First-principles data

1. CoSi2 thermal ALD (substrate: Si-terminated CoSi2(111), first pulse: Co(tmeda)Cl2, second pulse: SiH4), doses: 10 Pa for 2 s then 100 Pa for 10 s, with 5 s purges, tmeda: tetramethylethylenediamine: a mean-field microkinetic model on rev-vdW-DF2 (worse than guessing on published processes) (remark: this model missed its lab check; growth from the precursor alone may be false; the precursor already loosens a ligand as it lands; the model has no sink for the precursor's carbon, so any that stays limits growth; some by-products' volatility is assumed; saturation is unsure, as dense layers rebuild the surface; self-limited growth; the amount may depend on the film's assumed reach) net Co loading per cycle at T = 200 °C 12 atoms/nm², net Si loading per cycle at T = 200 °C 23 atoms/nm², net Co loading per cycle at T = 300 °C 13 atoms/nm², net Si loading per cycle at T = 300 °C 26 atoms/nm², net Co loading per cycle at T = 400 °C 16 atoms/nm², net Si loading per cycle at T = 400 °C 32 atoms/nm²
2. Co(acac)3/SiH2I2 thermal ALD process for CoSi on CoSi(100) with mixed Co/Si termination, doses: 10 Pa for 2 s then 100 Pa for 10 s, with 5 s purges, acac: acetylacetonate: a mean-field microkinetic model on optB88-vdW//rev-vdW-DF2 (worse than guessing on published processes) (remark: this model missed its lab check; the model has no sink for the precursor's carbon, so any that stays limits growth; some by-products' volatility is assumed; no growth of CoSi, with solid SiO2 favoured; that may be false, as this functional puts deposition too far uphill) net Co loading per cycle at T = 200 °C 0.00 atoms/nm², net Si loading per cycle at T = 200 °C 0.00 atoms/nm²